Simulation summary

HfRhGe [Pnma], r2SCAN structure, axes b < a < c by r2SCAN+SOC => areal ballistic conductance for transport normal to the (001) plane 0.464 ×10¹⁵ S/m², areal ballistic conductance for transport normal to the (100) plane 0.364 ×10¹⁵ S/m², areal ballistic conductance for transport normal to the (010) plane 0.441 ×10¹⁵ S/m², areal ballistic conductance for transport normal to the (110) plane 0.427 ×10¹⁵ S/m², areal ballistic conductance for transport normal to the (101) plane 0.428 ×10¹⁵ S/m², areal ballistic conductance for transport normal to the (011) plane 0.463 ×10¹⁵ S/m²
lithium lanthanum silicide (Li<sub>2</sub>La<sub>2</sub>Si<sub>3</sub>) [Cmcm], DFT-r2SCAN optimised structure, a<sub>0</sub> < c<sub>0</sub> < b<sub>0</sub> by LAK => areal ballistic conductance for transport normal to the (111) plane 0.0972 ×10¹⁵ S/m²